crystal	symmetry	case	functional	remark	isotropic ¹⁷⁷Hf hyperfine coupling a [MHz]	axial ¹⁷⁷Hf hyperfine coupling b (A∥ = a + 2b) [MHz]
monoclinic hafnium dioxide	-	fluorine–yttrium defect pair (F(O)–Y(Hf)), charge +1, spin 1/2, on the O site with 3 Hf at a mean 2.08 Å, about C1 symmetry, nucleus: Hf with 7 O at 2.04 to 2.25 Å, 3.49 Å from the atom with the most spin	r2SCAN on HSE06 geometries	the isotropic part lacks core polarization	-5.54	-0.06
hafnium zirconate	No. 7	substitutional sulfur on the oxygen site (S(O)), polar orthorhombic phase, Hf and Zr in alternate (001) planes, charge +1, spin 1/2, on the O site with 2 Hf and 1 Zr at a mean 2.11 Å, about C1 symmetry, nucleus: Hf with 6 O at 2.03 to 2.25 Å and 1 S at 2.37 Å, 2.37 Å from the atom with the most spin	r2SCAN on HSE06 geometries	this charge is never the stable one; the isotropic part lacks core polarization	-15.3	-0.77